Relaxed structures from a DFT study of Mn on Ga's site next to interstitial Be in GaN (P63mc)

They can include metastable forms and reference structures, such as a clean host or a free molecule. Learned potentials proposed many of the starting structures, and made any amorphous part.

A periodic cell (BeGa149MnN150, charge +3, net moment 3 μB), relaxed in r2SCAN:
301
Lattice="15.919 0 0 -7.9595 13.7863 0 0 0 15.5531" pbc="T T T"
Ga -0.005 1.841 0
Ga 3.18 1.844 -0.001
Ga 6.369 1.844 0
Ga 9.554 1.841 0.001
Ga 12.734 1.838 0
Ga -1.593 4.591 0
Ga 7.957 4.596 -0.001
Ga 11.142 4.592 0.001
Ga 0.002 7.348 -0.001
Ga 9.546 7.348 0.001
Ga 1.597 10.11 0
Ga 4.774 10.109 -0.001
Ga 7.952 10.109 0.001
Ga 3.186 12.87 0.001
Ga 6.363 12.869 0.001
N -0.003 1.839 1.953
N 3.181 1.842 1.953
N 6.371 1.844 1.954
N 9.554 1.842 1.954
N 12.736 1.839 1.954
N -1.593 4.594 1.953
N 1.591 4.596 1.951
N 4.775 4.596 1.953
N 7.959 4.6 1.956
N 11.143 4.598 1.957
N -3.186 7.346 1.951
N 0.001 7.35 1.953
N 3.183 7.353 1.953
N 6.368 7.354 1.958
N 9.549 7.352 1.96
N -4.777 10.11 1.957
N -1.586 10.109 1.954
N 1.598 10.111 1.954
N 4.779 10.109 1.956
N 7.957 10.11 1.96
N -6.375 12.87 1.951
N -3.183 12.874 1.954
N 0.008 12.873 1.951
N 3.187 12.869 1.954
N 6.369 12.867 1.957
Ga 1.587 0.927 2.582
Ga 4.776 0.937 2.568
Ga 7.965 0.926 2.583
Ga 11.145 0.921 2.587
Ga 14.325 0.921 2.588
Ga 0 3.677 2.586
Ga 3.181 3.682 2.586
Ga 6.366 3.682 2.587
Ga 9.55 3.677 2.587
Ga 12.735 3.675 2.588
Ga -1.589 6.427 2.582
Ga 1.594 6.43 2.586
Ga 4.772 6.432 2.586
Ga 7.955 6.432 2.589
Ga 11.141 6.429 2.584
Ga -3.178 9.182 2.554
Ga 0.015 9.184 2.568
Ga 3.188 9.188 2.587
Ga 6.363 9.189 2.589
Ga 9.545 9.188 2.563
Ga 4.775 11.948 2.587
Ga 7.954 11.95 2.584
Ga -4.782 11.959 2.554
Ga -1.581 11.956 2.555
Ga 1.6 11.951 2.583
N 1.59 0.92 4.542
N 4.778 0.94 4.54
N 7.963 0.924 4.542
N 11.145 0.921 4.544
N 14.327 0.917 4.546
N -0.001 3.677 4.542
N 3.182 3.677 4.544
N 6.369 3.682 4.546
N 9.55 3.681 4.544
N 12.732 3.679 4.546
N -1.593 6.433 4.542
N 1.591 6.433 4.544
N 4.774 6.434 4.543
N -3.175 9.185 4.527
N 0.018 9.184 4.54
N 3.188 9.191 4.546
N 9.553 9.193 4.549
N 4.778 11.946 4.544
N -4.777 11.96 4.527
N -1.583 11.954 4.529
N 1.597 11.95 4.542
N 7.962 6.441 4.56
N 11.137 6.441 4.558
N 6.374 9.191 4.56
N 7.962 11.941 4.558
Ga -4.778 10.11 5.073
Ga -1.556 10.099 5.076
Ga -3.176 12.905 5.076
Ga -0.006 1.843 5.175
Ga 3.174 1.848 5.172
Ga 6.381 1.849 5.173
Ga 9.559 1.843 5.176
Ga 12.735 1.839 5.177
Ga -1.592 4.589 5.175
Ga 1.589 4.595 5.179
Ga 4.772 4.596 5.178
Ga 7.96 4.593 5.18
Ga 11.141 4.589 5.175
Ga -3.177 7.341 5.163
Ga 0.003 7.341 5.172
Ga 6.357 7.347 5.182
Ga 3.182 7.351 5.178
Ga 9.548 7.353 5.155
Ga 1.608 10.117 5.172
Ga 4.773 10.113 5.18
Ga 7.957 10.108 5.155
Ga -6.375 12.881 5.163
Ga 0.019 12.879 5.164
Ga 3.191 12.873 5.176
Ga 6.36 12.87 5.175
Be -3.15 11.049 6.879
N -0.009 1.842 7.131
N 3.19 1.808 7.132
N 6.367 1.816 7.132
N 12.736 1.84 7.134
N 9.564 1.853 7.132
N -1.594 4.587 7.131
N 1.588 4.594 7.135
N 4.771 4.588 7.133
N 7.959 4.601 7.138
N 11.13 4.606 7.134
N -3.185 7.305 7.128
N 6.356 7.347 7.136
N -0.024 7.375 7.131
N 3.174 7.354 7.133
N 1.571 10.122 7.132
N 4.779 10.108 7.138
N -4.584 10.221 7.102
N -1.723 10.204 7.116
N -3.169 12.708 7.116
N -6.41 12.891 7.128
N 0.059 12.902 7.127
N 3.202 12.873 7.132
N 6.369 12.852 7.134
N 9.534 7.431 7.18
N 8.017 10.057 7.18
Mn 9.576 9.206 7.744
Ga 4.781 0.922 7.773
Ga 11.15 0.924 7.779
Ga 14.324 0.923 7.779
Ga 1.569 0.955 7.784
Ga 7.989 0.955 7.785
Ga -0.002 3.676 7.777
Ga 3.182 3.673 7.774
Ga 6.358 3.674 7.776
Ga 9.548 3.678 7.783
Ga 12.736 3.673 7.779
Ga -1.574 6.397 7.784
Ga 1.587 6.435 7.774
Ga 4.756 6.423 7.777
Ga 7.918 6.424 7.792
Ga 11.152 6.405 7.802
Ga 0.005 9.195 7.773
Ga 3.176 9.185 7.776
Ga 6.338 9.161 7.792
Ga 4.775 11.945 7.783
Ga 1.637 11.957 7.785
Ga 7.939 11.971 7.802
Ga -3.159 9.015 7.894
Ga -4.917 12.059 7.894
Ga -1.412 12.053 7.909
N 9.547 9.189 9.612
N 1.586 0.916 9.73
N 4.774 0.898 9.71
N 7.962 0.92 9.732
N 11.143 0.92 9.729
N 14.326 0.916 9.727
N -0.004 3.675 9.726
N 3.18 3.669 9.723
N 6.361 3.669 9.724
N 9.547 3.678 9.73
N 12.732 3.678 9.727
N -1.599 6.432 9.731
N 1.582 6.435 9.723
N 4.767 6.429 9.726
N 7.947 6.429 9.73
N 11.14 6.434 9.735
N -0.02 9.201 9.71
N 3.174 9.19 9.724
N 6.357 9.184 9.73
N 4.775 11.945 9.73
N 7.957 11.946 9.735
N 1.594 11.951 9.732
N -3.182 9.173 9.779
N -4.792 11.96 9.779
N -1.574 11.959 9.789
Ga -0.009 1.844 10.377
Ga 3.179 1.838 10.371
Ga 6.369 1.837 10.373
Ga 9.558 1.842 10.379
Ga 12.733 1.838 10.373
Ga -1.592 4.587 10.377
Ga 1.588 4.594 10.369
Ga 4.768 4.591 10.371
Ga 7.951 4.582 10.376
Ga 11.14 4.579 10.381
Ga -3.181 7.316 10.419
Ga -0.003 7.35 10.371
Ga 3.176 7.35 10.371
Ga 6.349 7.343 10.38
Ga 9.535 7.317 10.366
Ga -4.767 10.116 10.381
Ga -1.578 10.109 10.411
Ga 1.591 10.113 10.373
Ga 4.759 10.111 10.376
Ga 7.92 10.115 10.366
Ga -6.399 12.89 10.419
Ga -3.179 12.881 10.411
Ga 0.037 12.89 10.42
Ga 3.189 12.872 10.379
Ga 6.351 12.874 10.381
N -0.003 1.838 12.323
N 3.184 1.834 12.318
N 6.364 1.835 12.319
N 9.551 1.84 12.325
N 12.734 1.839 12.322
N -1.595 4.595 12.323
N 1.589 4.595 12.317
N 4.773 4.594 12.319
N 7.957 4.595 12.322
N 11.14 4.596 12.324
N -3.187 7.346 12.345
N -0.005 7.356 12.318
N 3.18 7.352 12.319
N 6.362 7.35 12.322
N 9.546 7.36 12.304
N -4.79 10.103 12.311
N -1.596 10.11 12.34
N 1.586 10.109 12.319
N 4.773 10.109 12.322
N 7.963 10.103 12.304
N -6.376 12.869 12.345
N -3.187 12.865 12.34
N 0.005 12.871 12.348
N 3.184 12.867 12.325
N 6.365 12.865 12.324
Ga 1.588 0.93 12.973
Ga 4.773 0.927 12.973
Ga 7.96 0.929 12.974
Ga 11.144 0.92 12.967
Ga 14.324 0.921 12.967
Ga -0.001 3.677 12.964
Ga 3.181 3.678 12.96
Ga 6.362 3.677 12.963
Ga 9.548 3.676 12.968
Ga 12.734 3.674 12.967
Ga -1.585 6.426 12.973
Ga 1.591 6.432 12.96
Ga 4.768 6.43 12.964
Ga 7.95 6.43 12.962
Ga 11.135 6.427 12.97
Ga -3.187 9.185 12.973
Ga 0.005 9.186 12.973
Ga 3.181 9.187 12.963
Ga 6.359 9.185 12.962
Ga 9.541 9.186 12.972
Ga -4.783 11.95 12.973
Ga 1.6 11.945 12.974
Ga 4.773 11.947 12.968
Ga 7.949 11.946 12.97
Ga -1.587 11.952 12.98
N 1.59 0.921 14.919
N 4.774 0.923 14.92
N 7.959 0.924 14.92
N 11.143 0.92 14.916
N 14.326 0.918 14.916
N -0.001 3.676 14.914
N 3.182 3.677 14.911
N 6.366 3.678 14.913
N 9.549 3.679 14.917
N 12.733 3.677 14.916
N -1.592 6.432 14.919
N 1.591 6.433 14.911
N 4.774 6.434 14.915
N 7.958 6.435 14.912
N 11.136 6.434 14.916
N -3.188 9.191 14.919
N 0.002 9.189 14.92
N 3.184 9.19 14.913
N 6.368 9.19 14.912
N 9.547 9.19 14.917
N -4.778 11.946 14.919
N -1.591 11.95 14.925
N 1.595 11.947 14.92
N 4.776 11.947 14.917
N 7.955 11.943 14.916
Ga 1.59 4.595 15.55
Ga -3.186 7.345 15.547
Ga -4.779 10.109 15.55
Ga -1.588 10.109 15.548
Ga -6.376 12.871 15.547
Ga -3.184 12.873 15.548
Ga 0.008 12.873 15.55
Ga 4.773 4.596 15.551
Ga 3.182 7.352 15.551
Ga 6.364 7.352 15.551

A periodic cell (BeGa149MnN150, charge +2, net moment 4 μB), relaxed in r2SCAN:
301
Lattice="15.919 0 0 -7.9595 13.7863 0 0 0 15.5531" pbc="T T T"
Ga -0.004 1.841 -0.001
Ga 6.368 1.843 -0.001
Ga 9.553 1.84 0.002
Ga 12.734 1.838 0
Ga -1.592 4.592 -0.001
Ga 7.958 4.596 0
Ga 11.142 4.592 0.001
Ga 9.546 7.349 0.003
Ga 6.366 7.352 0
Ga -4.784 10.106 0
Ga 1.596 10.109 -0.001
Ga 4.775 10.109 0
Ga 7.953 10.108 0.003
Ga 3.186 12.869 0.002
Ga 6.363 12.868 0.001
N -3.184 7.345 1.948
N -6.375 12.871 1.948
N -0.002 1.84 1.952
N 3.182 1.843 1.952
N 6.371 1.843 1.953
N 9.553 1.84 1.954
N 12.735 1.839 1.952
N -1.591 4.594 1.952
N 1.593 4.596 1.951
N 4.776 4.597 1.953
N 7.96 4.599 1.955
N 11.143 4.595 1.954
N 0.002 7.349 1.952
N 3.185 7.353 1.953
N 6.371 7.355 1.958
N 9.551 7.353 1.961
N -4.781 10.107 1.961
N -1.587 10.108 1.953
N 1.597 10.111 1.953
N 4.779 10.109 1.955
N 7.959 10.11 1.961
N -3.184 12.873 1.953
N 0.006 12.871 1.95
N 3.186 12.869 1.954
N 6.367 12.868 1.954
Ga 1.588 0.926 2.583
Ga 4.776 0.935 2.57
Ga 7.964 0.925 2.584
Ga 11.146 0.921 2.589
Ga 14.326 0.921 2.587
Ga 0.001 3.678 2.587
Ga 3.184 3.682 2.588
Ga 6.368 3.682 2.589
Ga 9.551 3.678 2.589
Ga 12.736 3.675 2.587
Ga -1.589 6.427 2.583
Ga 1.596 6.431 2.588
Ga 4.777 6.435 2.59
Ga 7.958 6.433 2.596
Ga 11.142 6.428 2.587
Ga -3.181 9.18 2.558
Ga 0.013 9.184 2.57
Ga 3.189 9.189 2.589
Ga 6.366 9.191 2.596
Ga 9.541 9.185 2.588
Ga 1.599 11.95 2.584
Ga 4.776 11.948 2.589
Ga -4.784 11.957 2.558
Ga -1.583 11.954 2.557
Ga 7.954 11.951 2.587
N 1.591 0.924 4.541
N 4.778 0.939 4.539
N 7.962 0.922 4.542
N 11.145 0.921 4.543
N 14.328 0.922 4.541
N 0.003 3.679 4.541
N 3.185 3.679 4.545
N 6.369 3.679 4.546
N 9.551 3.678 4.544
N 12.738 3.676 4.541
N -1.588 6.431 4.541
N 1.595 6.434 4.545
N 4.78 6.436 4.546
N 11.147 6.431 4.547
N -3.174 9.181 4.523
N 0.018 9.183 4.539
N 3.187 9.192 4.546
N 1.595 11.95 4.542
N 4.777 11.948 4.544
N -4.779 11.962 4.523
N -1.585 11.953 4.528
N 7.959 11.953 4.547
N 7.965 6.437 4.557
N 6.373 9.195 4.558
N 9.545 9.188 4.573
Ga -4.779 10.108 5.086
Ga -1.559 10.095 5.081
Ga -3.181 12.903 5.081
Ga -0.005 1.844 5.177
Ga 3.175 1.849 5.175
Ga 6.38 1.848 5.176
Ga 9.559 1.842 5.178
Ga 12.736 1.839 5.18
Ga -1.59 4.589 5.177
Ga 1.592 4.596 5.18
Ga 4.777 4.599 5.181
Ga 7.962 4.593 5.185
Ga 11.147 4.585 5.179
Ga -3.178 7.337 5.165
Ga 0.004 7.34 5.175
Ga 9.559 7.334 5.192
Ga 3.187 7.353 5.181
Ga 6.368 7.353 5.189
Ga 1.606 10.116 5.176
Ga 4.775 10.114 5.185
Ga 7.947 10.127 5.192
Ga -6.379 12.88 5.166
Ga 0.016 12.877 5.165
Ga 3.191 12.872 5.178
Ga 6.36 12.876 5.179
Be -3.137 11.056 6.882
N -0.007 1.847 7.132
N 3.193 1.812 7.133
N 6.363 1.811 7.133
N 9.562 1.845 7.132
N 12.735 1.839 7.133
N -1.588 4.586 7.132
N 1.593 4.597 7.136
N 4.776 4.592 7.135
N 7.954 4.583 7.139
N 11.151 4.568 7.133
N -3.18 7.297 7.127
N -0.019 7.374 7.133
N 3.18 7.355 7.135
N 6.372 7.356 7.141
N 1.565 10.121 7.133
N 4.762 10.112 7.139
N -4.552 10.24 7.079
N -1.713 10.204 7.118
N -3.163 12.716 7.118
N -6.415 12.899 7.127
N 0.06 12.902 7.127
N 3.195 12.874 7.132
N 6.347 12.888 7.133
N 9.581 7.313 7.167
N 7.94 10.156 7.168
Mn 9.536 9.183 7.742
Ga 4.779 0.911 7.771
Ga 11.15 0.924 7.778
Ga 14.319 0.931 7.779
Ga 1.571 0.952 7.783
Ga 7.987 0.954 7.785
Ga 0.002 3.678 7.777
Ga 3.187 3.676 7.775
Ga 6.36 3.67 7.777
Ga 9.553 3.675 7.779
Ga 12.741 3.664 7.779
Ga -1.575 6.4 7.783
Ga 1.593 6.438 7.775
Ga 4.774 6.433 7.776
Ga 7.952 6.421 7.784
Ga 11.147 6.375 7.791
Ga -0.006 9.198 7.771
Ga 3.174 9.188 7.777
Ga 6.352 9.191 7.785
Ga 1.635 11.955 7.785
Ga 4.775 11.951 7.779
Ga 7.91 11.981 7.791
Ga -3.194 9.014 7.883
Ga -4.934 12.029 7.883
Ga -1.41 12.053 7.909
N 1.587 0.918 9.731
N 4.772 0.894 9.712
N 7.961 0.918 9.733
N 11.142 0.919 9.73
N 14.325 0.921 9.731
N 0 3.677 9.728
N 3.182 3.67 9.724
N 6.361 3.665 9.726
N 9.548 3.674 9.73
N 12.736 3.675 9.731
N -1.595 6.43 9.731
N 1.585 6.436 9.724
N 4.77 6.431 9.727
N 7.949 6.423 9.731
N 11.145 6.422 9.736
N -0.024 9.201 9.712
N 3.17 9.191 9.726
N 6.353 9.188 9.731
N 9.53 9.179 9.671
N 4.772 11.947 9.73
N 1.591 11.95 9.733
N 7.95 11.956 9.737
N -3.192 9.17 9.774
N -4.798 11.952 9.774
N -1.577 11.957 9.79
Ga -0.008 1.844 10.376
Ga 3.179 1.838 10.369
Ga 6.366 1.834 10.372
Ga 9.557 1.841 10.377
Ga 12.734 1.838 10.375
Ga -1.591 4.587 10.376
Ga 1.59 4.595 10.368
Ga 4.772 4.593 10.369
Ga 7.953 4.584 10.373
Ga 11.142 4.58 10.379
Ga -3.186 7.313 10.411
Ga -0.003 7.35 10.369
Ga 6.358 7.348 10.372
Ga 9.541 7.326 10.36
Ga 3.18 7.351 10.369
Ga -4.794 10.1 10.379
Ga -1.591 10.103 10.405
Ga 1.587 10.112 10.372
Ga 4.763 10.111 10.373
Ga 7.931 10.115 10.36
Ga -6.403 12.886 10.411
Ga -3.19 12.872 10.405
Ga 0.033 12.887 10.419
Ga 3.189 12.871 10.377
Ga 6.353 12.874 10.38
N -0.002 1.838 12.324
N 3.184 1.835 12.317
N 6.362 1.833 12.32
N 9.55 1.837 12.325
N 12.733 1.837 12.324
N -1.593 4.594 12.324
N 1.591 4.595 12.318
N 4.773 4.594 12.319
N 7.956 4.592 12.322
N 11.14 4.592 12.326
N -3.187 7.345 12.343
N -0.003 7.355 12.317
N 3.181 7.352 12.319
N 6.364 7.351 12.321
N 9.548 7.354 12.31
N -4.789 10.103 12.317
N -1.599 10.108 12.337
N 1.584 10.109 12.32
N 4.771 10.11 12.322
N 7.958 10.107 12.31
N -6.376 12.869 12.343
N -3.189 12.863 12.337
N 0.003 12.869 12.349
N 3.182 12.867 12.325
N 6.363 12.867 12.327
Ga 1.588 0.927 12.97
Ga 4.772 0.923 12.97
Ga 7.959 0.928 12.973
Ga 11.143 0.919 12.966
Ga 14.324 0.92 12.966
Ga 0 3.677 12.963
Ga 3.182 3.678 12.959
Ga 6.363 3.676 12.961
Ga 9.548 3.675 12.966
Ga 12.734 3.674 12.966
Ga -1.587 6.427 12.97
Ga 1.592 6.432 12.959
Ga 4.772 6.432 12.962
Ga 7.952 6.43 12.96
Ga 11.133 6.426 12.969
Ga -3.192 9.184 12.971
Ga 0.001 9.186 12.97
Ga 3.181 9.188 12.961
Ga 6.361 9.187 12.96
Ga 9.537 9.183 12.967
Ga -4.786 11.945 12.971
Ga -1.591 11.949 12.977
Ga 1.599 11.944 12.973
Ga 4.772 11.946 12.966
Ga 7.947 11.944 12.969
N 1.591 0.922 14.917
N 4.774 0.921 14.918
N 7.959 0.923 14.92
N 11.142 0.919 14.916
N 14.326 0.919 14.916
N 0 3.677 14.913
N 3.183 3.677 14.911
N 6.366 3.677 14.913
N 9.549 3.677 14.917
N 12.734 3.677 14.916
N -1.591 6.432 14.917
N 1.592 6.433 14.911
N 4.776 6.434 14.914
N 7.958 6.434 14.913
N 11.137 6.432 14.917
N -3.189 9.19 14.92
N 0 9.189 14.918
N 3.183 9.19 14.913
N 6.367 9.19 14.913
N 9.546 9.188 14.916
N -4.78 11.945 14.92
N -1.592 11.948 14.923
N 1.594 11.946 14.92
N 4.774 11.947 14.917
N 7.955 11.944 14.917
Ga 1.592 4.596 15.55
Ga -3.186 7.344 15.547
Ga -1.591 10.107 15.547
Ga -6.376 12.87 15.547
Ga -3.186 12.87 15.547
Ga 0.006 12.871 15.549
Ga 3.18 1.843 15.551
Ga 4.774 4.597 15.551
Ga 0.002 7.348 15.551
Ga 3.184 7.352 15.551

A periodic cell (BeGa149MnN150, charge +1, net moment 5 μB), relaxed in r2SCAN:
301
Lattice="15.919 0 0 -7.9595 13.7863 0 0 0 15.5531" pbc="T T T"
Ga 6.376 1.839 0.003
Ga 9.51 1.832 0.01
Ga 7.964 4.599 -0.001
Ga 9.55 7.347 -0.001
Ga -3.2 7.391 0.01
Ga 0.016 7.386 0.006
Ga -4.773 10.102 0.003
Ga -1.591 10.114 0.001
Ga 1.595 10.108 0.001
Ga 3.163 12.836 0.006
Ga -0.003 12.863 0.001
Ga 12.567 1.729 0.111
Ga -1.582 4.795 0.111
Mn 0.244 1.697 0.179
N 1.569 4.585 1.939
N 4.769 4.593 1.948
N 7.963 4.595 1.949
N 11.16 4.585 1.938
N 3.179 7.349 1.949
N 9.554 7.349 1.949
N 6.367 7.353 1.949
N 4.776 10.115 1.949
N 7.958 10.117 1.948
N 6.365 12.892 1.939
N 3.187 1.832 1.956
N 6.369 1.84 1.954
N 9.546 1.836 1.958
N 12.711 1.827 2.007
N -1.595 4.622 2.007
N -3.185 7.358 1.958
N -0.003 7.356 1.956
N -4.777 10.108 1.954
N -1.592 10.109 1.953
N 1.593 10.109 1.952
N -6.361 12.867 1.956
N -3.183 12.866 1.951
N 0.001 12.867 1.953
N 3.179 12.867 1.956
N -0.002 1.839 2.142
Ga 1.61 0.908 2.648
Ga 4.779 0.917 2.596
Ga 7.95 0.916 2.6
Ga 11.111 0.902 2.638
Ga 14.326 0.917 2.65
Ga 0.001 3.678 2.65
Ga 3.177 3.669 2.588
Ga 6.365 3.677 2.59
Ga 9.55 3.675 2.593
Ga 12.733 3.678 2.626
Ga 1.59 6.43 2.59
Ga 4.774 6.432 2.589
Ga 7.958 6.434 2.591
Ga 11.144 6.436 2.593
Ga -1.594 6.47 2.638
Ga -3.186 9.2 2.6
Ga 0.001 9.198 2.598
Ga 3.185 9.19 2.59
Ga 6.368 9.193 2.589
Ga 9.549 9.193 2.59
Ga -4.772 11.946 2.596
Ga -1.593 11.948 2.593
Ga 1.586 11.943 2.598
Ga 4.777 11.951 2.59
Ga 7.962 11.957 2.588
N 4.778 0.919 4.547
N 7.958 0.918 4.548
N 3.179 3.677 4.542
N 6.367 3.678 4.542
N 9.553 3.678 4.542
N 1.591 6.433 4.542
N 4.775 6.434 4.54
N 7.958 6.434 4.541
N 11.143 6.431 4.542
N -3.184 9.192 4.548
N 0 9.192 4.547
N 3.184 9.191 4.542
N 6.367 9.191 4.54
N 9.55 9.19 4.542
N -4.774 11.945 4.547
N -1.592 11.948 4.545
N 1.59 11.947 4.547
N 4.775 11.948 4.542
N 7.956 11.951 4.542
N 1.607 0.91 4.59
N 11.133 0.916 4.572
N 14.311 0.913 4.591
N -0.003 3.693 4.591
N 12.734 3.677 4.564
N -1.595 6.444 4.572
Ga 0.001 1.837 5.19
Ga 3.193 1.841 5.197
Ga 6.366 1.84 5.185
Ga 9.541 1.841 5.195
Ga 12.726 1.836 5.21
Ga -1.595 4.604 5.21
Ga 1.598 4.602 5.2
Ga 4.774 4.597 5.18
Ga 7.957 4.598 5.182
Ga 11.137 4.599 5.193
Ga -3.192 7.36 5.195
Ga 0.007 7.358 5.194
Ga 3.185 7.353 5.181
Ga 6.366 7.353 5.182
Ga 9.548 7.354 5.182
Ga -4.778 10.11 5.185
Ga -1.592 10.112 5.187
Ga 1.593 10.109 5.186
Ga 4.775 10.108 5.181
Ga 7.958 10.11 5.18
Ga -6.365 12.857 5.197
Ga -3.183 12.867 5.185
Ga -0.002 12.866 5.187
Ga 3.182 12.858 5.194
Ga 6.365 12.858 5.2
N 0 1.838 7.146
N 3.189 1.842 7.146
N 6.368 1.84 7.136
N 9.546 1.841 7.143
N 1.596 4.6 7.149
N 4.777 4.598 7.133
N 7.958 4.597 7.135
N 11.138 4.598 7.142
N -3.189 7.355 7.143
N 0.003 7.355 7.142
N 3.184 7.353 7.135
N 6.367 7.353 7.135
N 9.549 7.353 7.135
N -4.777 10.108 7.136
N -1.592 10.11 7.139
N 1.593 10.109 7.138
N 4.775 10.109 7.135
N 7.958 10.107 7.133
N -6.368 12.86 7.146
N -3.183 12.867 7.136
N 0 12.867 7.139
N 3.183 12.863 7.142
N 6.366 12.861 7.149
N 12.729 1.84 7.156
N -1.597 4.6 7.156
Ga 1.595 0.917 7.77
Ga 4.779 0.917 7.775
Ga 7.955 0.918 7.777
Ga 11.134 0.915 7.776
Ga 14.328 0.916 7.774
Ga 0.003 3.677 7.774
Ga 3.19 3.679 7.777
Ga 6.366 3.678 7.774
Ga 9.545 3.678 7.778
Ga 12.728 3.68 7.778
Ga -1.593 6.443 7.776
Ga 1.595 6.438 7.779
Ga 4.776 6.434 7.774
Ga 7.957 6.435 7.774
Ga 11.138 6.437 7.778
Ga -3.186 9.195 7.777
Ga 0 9.194 7.777
Ga 3.184 9.19 7.775
Ga 6.367 9.19 7.774
Ga 9.55 9.191 7.774
Ga -4.773 11.945 7.775
Ga -1.593 11.948 7.776
Ga 1.589 11.946 7.777
Ga 4.773 11.942 7.779
Ga 7.96 11.941 7.777
N 1.597 0.916 9.724
N 4.781 0.916 9.725
N 7.957 0.918 9.729
N 11.134 0.914 9.727
N 14.326 0.916 9.731
N 0.002 3.679 9.731
N 3.188 3.679 9.727
N 6.367 3.677 9.728
N 9.548 3.677 9.732
N 12.728 3.68 9.731
N -1.592 6.444 9.727
N 1.593 6.438 9.732
N 4.775 6.434 9.729
N 7.959 6.434 9.729
N 11.141 6.436 9.732
N -3.184 9.193 9.729
N 0 9.193 9.73
N 3.184 9.19 9.729
N 6.367 9.191 9.729
N 9.55 9.19 9.728
N -4.771 11.945 9.725
N -1.592 11.948 9.729
N 1.59 11.946 9.73
N 4.772 11.945 9.732
N 7.959 11.943 9.727
Ga 0.008 1.833 10.348
Ga 12.725 1.834 10.337
Ga -1.594 4.606 10.337
Ga 3.192 1.838 10.354
Ga 6.367 1.839 10.365
Ga 9.544 1.837 10.363
Ga 1.601 4.6 10.352
Ga 4.778 4.597 10.367
Ga 7.955 4.597 10.367
Ga 11.134 4.6 10.357
Ga -3.187 7.359 10.363
Ga 0.002 7.358 10.364
Ga 3.186 7.354 10.368
Ga 6.366 7.353 10.366
Ga 9.548 7.355 10.367
Ga -4.777 10.11 10.365
Ga -1.592 10.112 10.366
Ga 1.593 10.109 10.366
Ga 4.775 10.107 10.368
Ga 7.959 10.107 10.367
Ga -6.364 12.86 10.354
Ga -3.183 12.866 10.366
Ga -0.002 12.866 10.366
Ga 3.18 12.862 10.364
Ga 6.368 12.857 10.352
N 0.005 1.835 12.311
N 3.197 1.842 12.299
N 6.37 1.84 12.317
N 9.547 1.838 12.318
N 12.719 1.837 12.295
N -1.599 4.609 12.295
N 1.602 4.601 12.316
N 4.777 4.596 12.323
N 7.96 4.595 12.323
N 11.136 4.599 12.326
N -3.187 7.356 12.318
N 0.001 7.354 12.32
N 3.183 7.353 12.325
N 6.367 7.353 12.321
N 9.551 7.352 12.323
N -4.777 10.106 12.317
N -1.591 10.11 12.32
N 1.594 10.109 12.32
N 4.775 10.11 12.325
N 7.959 10.108 12.323
N -6.365 12.853 12.299
N -3.183 12.866 12.319
N 0 12.866 12.32
N 3.183 12.865 12.32
N 6.368 12.855 12.316
Ga 1.621 0.902 12.938
Ga 11.129 0.913 12.943
Ga 14.317 0.897 12.877
Ga 0.014 3.696 12.877
Ga 12.722 3.683 12.879
Ga -1.594 6.449 12.943
Ga 4.781 0.918 12.956
Ga 7.953 0.916 12.955
Ga 3.191 3.667 12.952
Ga 6.367 3.675 12.959
Ga 9.543 3.671 12.955
Ga 1.592 6.439 12.958
Ga 4.776 6.433 12.959
Ga 7.957 6.434 12.958
Ga 11.143 6.443 12.955
Ga -3.185 9.197 12.955
Ga 0.001 9.196 12.956
Ga 3.184 9.191 12.961
Ga 6.368 9.19 12.959
Ga 9.552 9.192 12.959
Ga -4.772 11.944 12.956
Ga -1.593 11.948 12.958
Ga 1.587 11.945 12.956
Ga 4.771 11.945 12.958
Ga 7.971 11.946 12.952
Be -1.536 2.724 14.745
N 1.758 0.823 14.84
N 4.816 0.913 14.908
N 7.953 0.914 14.909
N 11.073 0.887 14.903
N 14.263 1.07 14.872
N 12.893 3.585 14.902
N -0.163 3.656 14.872
N 3.159 3.664 14.909
N 6.37 3.679 14.914
N 9.58 3.669 14.913
N 1.572 6.407 14.915
N 4.773 6.431 14.912
N 7.962 6.432 14.911
N 11.164 6.412 14.913
N -1.6 6.51 14.903
N -3.183 9.199 14.909
N 0.005 9.201 14.91
N 3.187 9.189 14.915
N 6.369 9.194 14.912
N 9.551 9.187 14.914
N -4.751 11.915 14.908
N -1.586 11.944 14.911
N 1.585 11.938 14.91
N 4.789 11.978 14.915
N 7.957 11.975 14.909
Ga 3.227 1.815 15.549
Ga 1.558 4.56 15.545
Ga -6.326 12.841 15.549
Ga -3.177 12.863 15.549
Ga 6.381 12.914 15.545
Ga 4.766 4.593 15.55
Ga 11.162 4.584 15.551
Ga 3.181 7.343 15.551
Ga 6.366 7.353 15.551
Ga 4.783 10.117 15.551
Ga 7.956 10.119 15.55
